{"formula": "KLuS₂", "sg": "R-3m", "xc": "r2SCAN+rVV10", "net magnetic moment [μB/atom]": 0.00}
{"formula": "La₂Th", "sg": "R-3m", "xc": "DFT (r2SCAN)", "density [g/cm³]": 7.94, "cohesive energy [eV/atom]": 4.59, "states at Fermi level [per eV per atom]": 1.14}
{"formula": "CaMgSi", "sg": "F-43m", "xc": "DFT (r2SCAN)", "density [g/cm³]": 2.01, "energy above competing phases [meV/atom]": 91, "cohesive energy [eV/atom]": 3.23}
{"formula": "Ba2Cd2OS3", "sg": "Pmc21", "xc": "DFT (r2SCAN)", "formation energy [eV/atom]": -1.72}
{"formula": "La₂ScBi₃Te₂", "sg": "I4/mmm", "case": "pair: Bi Te", "xc": "PET-MAD, in a cluster expansion on structures that the potential relaxed and DFT didn't", "remark": "or higher", "temperature of full disorder by a learned potential's cluster expansion [K]": 4000}
{"formula": "HfTaTl5Te", "sg": "P4/nmm", "xc": "r2SCAN+rVV10", "volume [Å³/atom]": 26.5}
{"formula": "LaOI", "sg": "P4/nmm", "xc": "r2SCAN+rVV10", "highest vibration at Γ, without the longitudinal shift [cm⁻¹]": 460, "strongest Raman line between 120 and 400 cm⁻¹ [cm⁻¹]": 310, "scattering efficiency of the strongest Raman line between 120 and 400 cm⁻¹ [10⁻⁹ per cm and steradian]": 133.3, "scattering efficiency of all the Raman lines between 120 and 400 cm⁻¹, longitudinal ones aside [10⁻⁹ per cm and steradian]": 143.2, "share of the strongest Raman line between 120 and 400 cm⁻¹ in the spectrum's area [%]": 19}
{"formula": "SrCaIBr3", "sg": "P21", "xc": "DFT (r2SCAN)", "calculated band gap [eV]": 4.54}
{"formula": "ZrI₂", "sg": "P6₃/mmc", "experiment": "ZrI2 (phase not stated): formation enthalpy -62 kcal/mol (298 K)", "xc": "r2SCAN+rVV10", "formation energy [eV/atom]": -1.02}
{"formula": "Li₂NH", "sg": "Pnma", "experiment": "Li2NH (cubic): formation enthalpy -221 kJ/mol, or -0.573 eV/atom (298 K)", "xc": "DFT (r2SCAN)", "formation energy [eV/atom]": -0.58}
{"formula": "K₃BC₂N₂", "sg": "Cm", "xc": "DFT (r2SCAN)", "remark": "without LO-TO splitting", "highest zone-center phonon frequency [cm-1]": 1934}
{"formula": "TlPbSCl", "sg": "P-1", "xc": "r2SCAN+rVV10", "volume [Å³/atom]": 28.1}
{"formula": "PbLa₂S₄", "sg": "P-4", "xc": "r2SCAN+rVV10", "density [g/cm³]": 6.03, "energy above competing phases [meV/atom]": 1, "cohesive energy [eV/atom]": 5.41}
{"formula": "DyIrSi₃", "sg": "I4mm", "xc": "DFT (r2SCAN)", "volume [Å³/atom]": 17.0}
{"formula": "CsRbAsP₂", "sg": "Fmmm", "xc": "DFT (r2SCAN)", "mean electron effective mass [m_e]": 0.97}
{"formula": "LiMg₂Au", "sg": "Fm-3m", "xc": "DFT (r2SCAN)", "net magnetic moment [μB/atom]": 0.00}
{"formula": "KLiAs2", "sg": "C2221", "xc": "r2SCAN+rVV10", "net magnetic moment [μB/atom]": 0.00}
{"formula": "VO₂F", "sg": "P2₁", "xc": "derived from perturbation theory for the dielectric response (r2SCAN)", "largest principal refractive index": 2.36, "largest principal Born charge of V [e]": 7.05}
{"formula": "defect chalcopyrite CdGa2Se4", "sg": "I-4", "xc": "the Wannier-Mott model (on r2SCAN's masses and permittivity)", "remark": "by the Wannier-Mott model", "calculated binding energy of the exciton that the optical gap counts [eV]": 0.04}
{"formula": "YGaTeO6", "sg": "P312", "case": "wavelength: 1064", "xc": "at 1064 nm, r2SCAN carried to HSE06's gap by Miller's rule", "phase-matched effective d at 1064 nm in the best direction [pm/V]": 0.80, "phase-matched d²/n³ at 1064 nm [pm²/V²]": 0.099, "powder's d at 1064 nm [pm/V]": 0.70, "largest d for like polarisations at 1064 nm [pm/V]": 1.02}
{"formula": "MgHg(CO3)2", "sg": "R-3", "xc": "DD-r2SCANH with spin-orbit coupling", "excess of the least direct gap over the band gap by DD-r2SCANH [eV]": 0.65}
{"formula": "Cu₄TiS₄", "sg": "I-42m", "xc": "r2SCANh", "calculated least direct gap [eV]": 2.57, "density [g/cm³]": 4.60}
{"formula": "LiHg₃", "sg": "P6₃/mmc", "xc": "r2SCAN+rVV10, from the Fermi surface", "mean plasma frequency [eV]": 6.85}
{"formula": "Sr₃SnS₄", "sg": "R3m", "xc": "hybrid DFT (HSE06)", "calculated least direct gap [eV]": 1.65, "calculated band gap with spin-orbit coupling [eV]": 1.47}